Simulation summary

rev-vdW-DF2 predicts that rhombohedral LaZnPS (R-3m, rhombohedral) (remark: doubtful: the gap is so narrow that the bands may be crossed or inverted) has a theoretical smallest direct gap of 0.062 eV.

r²SCANh+SOC predicts that monoclinic Al2B4As3PSb2 (Cm, monoclinic) (-3% [010] uniaxial strain) has a theoretical smallest direct gap of 0.952 eV.

HSE12s gives trigonal K2SnF6 (P-31m, trigonal) a theoretical smallest direct gap of 8.463 eV.

HSE06+D3 predicts that C6N6O3 (P21) has a theoretical smallest direct gap of 4.048 eV.

revM06 gives triclinic C18H4F4N4S4 (P-1, triclinic) a theoretical smallest direct gap of 3.756 eV.

GW (G0W0@HSE06) gives triclinic La4Y3AlO12 (P-1, triclinic) ((100) in-plane biaxial strain of +2.4%, no out-of-plane cell relaxation) a theoretical smallest direct gap of 6.527 eV.

HSE06 gives rhombohedral CdAl4Sb4Se (R3m, rhombohedral) (-2.4% [11-20] uniaxial strain) a theoretical smallest direct gap of 1.426 eV, an energy relative to the unstrained cell of 4.395 meV/atom and a uniaxial stress, positive in tension of -1.988 GPa.

WC predicts that rhombohedral Rb2ZrI3Br3 (R-3m, rhombohedral) has a theoretical smallest direct gap of 1.982 eV.

DD-r²SCANH gives monoclinic SO3 (P21/c, monoclinic) a theoretical smallest direct gap of 10.20 eV and a median energy of the optical transitions of 16.14 eV.

LAK predicts that monoclinic Ag2CO3 (+0.75% [100] uniaxial strain) has a theoretical smallest direct gap of 1.656 eV.

LAK predicts that rhombohedral Sn3Cd2S5 (R3m, rhombohedral) has a theoretical smallest direct gap of 1.217 eV.

HSE06+D3 predicts that triclinic C3H7NO2 (P-1, triclinic) (P = 2 GPa) has a theoretical smallest direct gap of 7.700 eV.

RS-DDH gives monoclinic C6H6BFO2 (P21/c, monoclinic) ((010) in-plane biaxial strain of +2%, no out-of-plane cell relaxation) a theoretical smallest direct gap of 6.712 eV.

evGW@r²SCAN predicts that BeCu2GeS4 (I-4) has a theoretical smallest direct gap of 2.511 eV and a median energy of the optical transitions of 6.808 eV.

MS-PBEl gives C6H11NO5 (P1) (+1.5% uniaxial strain along [010], other dimensions held) a theoretical smallest direct gap of 5.513 eV.

r²SCANh gives tetragonal Pb2Zn2SeTe3 (P-4m2, tetragonal) (P = 3 GPa) (remark: doubtful: the step to a band edge, which was taken from another method's bands, may not hold here) a theoretical smallest direct gap of 1.400 eV.